Computed values

DFT-LDA predicts that Fe₃CoPt₂ in #10 has a density of states within about 0.2 eV of the Fermi level of 0.676 states/eV per atom, a spin polarisation near the Fermi level of -34.49 % and a largest spin moment on one atom of 2.735 μB.

HSE06 hybrid DFT gives PbAg₂GeO₄ in #23 (at 8 GPa) a calculated band gap of 1.99 eV.

DFT-LDA predicts that C₃H₆S in #14 (at 1.5 GPa) (remark: doubtful) has a hole mass (harmonic mean over directions) of 2.224 m_e.

HSE06 hybrid DFT predicts that AgCo7 in P-6m2 (remark: doubtful: the cell isn't fully relaxed) has a calculated band gap of 0.00 eV.

r2SCAN meta-GGA gives Y4Pb3Si5 in C2 a formation energy of -0.35 eV/atom.

DFT (PBEsol) predicts that SrMg₂As₂O₈ in #147 has a volume of 15.7 Å³/atom.

rSCAN predicts that Ni3C in R-3c has a density of states within about 0.2 eV of the Fermi level of 0.621 states/eV per atom.

SCAN gives anti-CdI2-type dititanium oxide a density of states within about 0.2 eV of the Fermi level of 0.327 states/eV per atom and a mean Fermi velocity of 4.225 10⁵ m/s.

DFT (PBEsol) predicts that Cr₆Al₂GaB₆ in #12 has a volume of 9.3 Å³/atom.

SevenNet-0 (machine-learned potential) gives Ba₂ZrGeO₆ in #123 a volume of 13.9 Å³/atom.

HSE06 hybrid DFT gives MgYRh₂Ga₂ in #164 an elastic constant C33 of 136.1 GPa, an elastic constant C44 of 60.42 GPa, a Poisson's ratio (Hill average) of 0.279, a longitudinal speed of sound in a polycrystal of 5.002 km/s, a transverse speed of sound in a polycrystal of 2.769 km/s and an elastic Debye temperature of 353.3 K.

r2SCAN meta-GGA gives H₆MnO₃F₃ in #160 a density of states within about 0.4 eV of the Fermi level of 0.177 states/eV per atom, a spin polarisation near the Fermi level of 100 % and a largest spin moment on one atom of 3.776 μB.

B1WC gives YLuCl₂Br₄ in #5 a calculated band gap of 5.31 eV.

GW (G₀W₀@r2SCAN) predicts that Ti₃Ni₃PtP₄ in #8 has a calculated band gap of 0.86 eV.

SevenNet-l3i5 (machine-learned potential) predicts that Fe₅B₂ in #15 has a volume of 9.6 Å³/atom.

r2SCAN meta-GGA predicts that WRu₂Co in #25 (on the lattice of NbRu2Co) has a calculated band gap of 0.00 eV.

HSE06 hybrid DFT predicts that RbMgAgTe₂ in #119 has a volume of 32.6 Å³/atom.

DFT-LDA gives CoNi5Si6 in Pmm2 a formation energy of -0.57 eV/atom.

HSE06+D3 predicts that carbon dioxide (CO₂) in #60 (at 1.5 GPa) has an electron effective mass of 0.71 m_e.

MS-B86bl gives Cu4Si2SeSTe4 in Cm a calculated band gap of 0.00 eV.

r2SCAN meta-GGA gives MoPd₈ in #139 (-1.5% biaxial strain in the (001) plane) an energy relative to the unstrained cell of 4.334 meV/atom and a mean in-plane stress, positive in tension of -3.388 GPa.

rev-vdW-DF2 gives tin monoxide (SnO) in #31 (-1.5% biaxial strain in the (100) plane, other dimensions held) a hole mass (harmonic mean over directions) of 0.916 m_e, an energy relative to the unstrained cell of 1.528 meV/atom and a mean in-plane stress, positive in tension of -0.609 GPa.

r2SCAN+rVV10 predicts that Mn₂CP₂O₂ in #12 has a magnetic moment of 0.00 μB/atom.

DFT (PBEsol) gives HgBe₂S₂Te in #156 a formation energy of -0.47 eV/atom.

r2SCAN meta-GGA gives Zn₃MgS₄ in #65 a median energy of the optical transitions of 5.771 eV.

r2SCAN+rVV10 predicts that CoC₄N₂H₄F₂ in #65 (remark: not the ground state) has a largest spin moment on one atom of 2.755 μB.

r2SCAN meta-GGA predicts that CdFe₃N₄ in #7 has a calculated band gap of 0.00 eV.

HISS gives Sc₃Ni₂Cu in #164 a calculated band gap of 0.00 eV.

r2SCAN meta-GGA gives In4Ga2N3As3 in P3m1 (+0.75% biaxial strain in the (0001) plane) a density of states within about 0.4 eV of the Fermi level of 0.116 states/eV per atom, an energy relative to the unstrained cell of 1.019 meV/atom and a mean in-plane stress, positive in tension of 1.110 GPa.

MACE-MPA-0 (machine-learned potential) gives Hg₂Sn₂P₃Sb in #5 a bulk modulus of 49 GPa.

SevenNet-l3i5 (machine-learned potential) predicts that Ba3SrZn3H14 in P31m has a lowest optical phonon at the zone centre (negative if imaginary) of -226.9 cm⁻¹.

TASK gives MgSnN2 in Cm an electron effective mass of 0.20 m_e.